Computed values

formula, space group, system, method, remark, result, experiment
SeS3, P3121, -, PET-MAD-S 1.6+D3(BJ) (machine-learned potential), -, volume per atom 26.2 Å³/atom, -
ZnCd3S4, Cm, "neutral S-on-Cd antisite (site 2 of 3), 32-atom cell", HSE06@PBE, -, computed largest energy gap near the Fermi level 1.876 eV; computed ε(lowest unoccupied) − ε(highest occupied) 1.876 eV, -
L10 AuAg, -, "(101) face, film 14.4 angstroms in thickness", EAM (force field), -, specific surface energy 0.95 J m-2, -
TaPtS3Se, -, freestanding sheet, DFT (PBEsol), -, a-axis length 3.418 Å; b 5.875 Å; ⟨d_NN⟩ 2.418 Å; distance between the outermost atomic planes 3.240 Å; mean interatomic distance between selenium and its 3 nearest neighbouring atoms 2.580 Å, -
TaNbCr4, F-43m, "Zr_Ta, 1 out of 4", SevenNet-0 (machine-learned potential), -, substitution energy 0.50 eV, -
ScInAl2S6, R3, -, WC, -, computed largest energy gap near the Fermi level 1.879 eV; computed ε(lowest unoccupied) − ε(highest occupied) 1.879 eV, -
MgCdZn4S4Se2, C222, -, DFT (PBEsol), -, computed energy band gap 1.45 eV, -
GeSiO4, Cmmm, -, r²SCAN+D3(BJ)-ATM, -, computed energy band gap 4.13 eV, -
SnGeSe2, P21/m, "freestanding sheet, 1-layer-thick film", rev-vdW-DF2, -, ⟨d_NN⟩ 2.622 Å; distance between the outermost atomic planes 2.699 Å; a-axis length 4.090 Å; b 4.387 Å, -
IrCo2NiAl4, Pmm2, "neutral Co_Ni, 32-atom simulation cell", r2SCAN meta-GGA, -, electronic DOS in a window of about ±0.4 eV centered on the Fermi energy 0.315 states/eV per atom; spin polarization ratio near the Fermi energy 29.21 %; total spin moment per cell 5.557 μ_B; maximum atom-resolved spin moment 0.854 μ_B, -
cubic cadmium sulphide, F-43m, "(110) face, film 18.6 angstroms in thickness", DFT (PBEsol), -, ionization potential 5.98 eV, "CdS (phase not stated): ionisation energy 6.7 eV (single crystal, (110) face, 1x1 surface)"
Pb3ZrTi2O9, Pm, "neutral V_Pb (6-fold site), relative to the pure elements, supercell of 30 atoms", LAK, doubtful: it includes the strain energy of another functional's geometry, energy of formation 4.51 eV, -
NiAs-type vanadium phosphide, -, -, DFT (PBE), -, electronic DOS in a window of about ±0.2 eV centered on the Fermi energy 0.610 states/eV per atom; Fermi-surface average of v_F 2.556 10⁵ m/s, -
Zr3SiO8, Cmmm, "neutral V_O (next to 3 Zr), 24-atom simulation cell", r2SCAN meta-GGA, -, average displacement of first-nearest-neighbor atoms away from the defect site -0.064 Å; largest host-atom relaxation distance 0.282 Å, -
CuSn4, Ccce, "(010) surface, 12.1 Å film", PBE+D3(BJ), -, electronic DOS in a window of about ±0.2 eV centered on the Fermi energy 0.441 states/eV per atom, -
InGaSSe, R3m, "freestanding sheet, 4 layers thick", PET-MAD-S 1.6+D3(BJ) (machine-learned potential), -, cleavage energy E_cl 0.34 J m-2, -
hexagonal-diamond germanium, -, "(11-20) face, film thickness: 12.0 Å, termination: H", HSE06 hybrid DFT, -, ionization potential 4.74 eV, -
GeBiSbTe4, R3m, "sheet, 2 layers", rVV10, -, computed energy band gap 0.00 eV, "bulk GeBiSbTe4 (trigonal, R-3m): band gap 0.2 eV"
Ti2Pt2GeSi, R3m, -, DFT (PBEsol), without LO-TO splitting, top zone-centre optical mode 326 1/cm, -
In2SeS, -, "neutral V_Se in a sheet, 36-atom simulation cell", DFT (PBE), doubtful, E_vac − E_CBM 4.92 eV, -
Sc2InAl2N5, C2/m, "(110) face, film 5.9 angstroms in thickness", DFT (PBE), -, E_vac − E_CBM 3.01 eV, -
Sn3Se2Te, Immm, "neutral Se-on-Te antisite, 30-atom cell", rSCAN, -, computed ε(lowest unoccupied) − ε(highest occupied) 0.120 eV, -
PbSiGe2, Pmn21, "(100) surface, 4.2 Å film", DFT-LDA, -, E_vac − E_CBM 4.21 eV, -
B2 MgSc, -, -, r2SCAN meta-GGA, -, volume per atom 23.3 Å³/atom, -
MnPtSb, F-43m, "Pb_Sb, 1 out of 8", PET-OMat-S (machine-learned potential), -, substitution energy 0.87 eV, -
LiP5, Pna21, "Ge_P (site 5 of 5), 1 out of 20", HSE06 hybrid DFT, -, computed ε(lowest unoccupied) − ε(highest occupied) 0.919 eV; total spin moment per cell 1 μ_B; maximum atom-resolved spin moment 0.308 μ_B, -
MoSTe, -, "neutral V_S in a sheet, supercell of 36 atoms at an in-plane biaxial strain of +1%", HSE06 hybrid DFT, doubtful, ionization potential 4.46 eV, -
Sc2S2Se, I-4m2, "(100) face, film 7.6 angstroms in thickness", HSE06+D3(BJ), -, ionization potential 6.13 eV, -
CeLaTe6, Amm2, -, PBE+D3, doubtful: it includes the strain energy of another functional's geometry, formation energy -1.01 eV per atom, -
Mn2CuSn, Ama2, "(100) face, film 4.3 angstroms in thickness", DFT (PBEsol), -, computed energy band gap 0.00 eV, -
In8Te2Se5S, Pm, -, PBE+D3(BJ), -, formation energy -0.43 eV per atom, -
SrCu2As2, I4/mmm, "(101) face, film 7.7 angstroms in thickness", DFT (PBEsol), -, electronic DOS in a window of about ±0.2 eV centered on the Fermi energy 0.368 states/eV per atom, -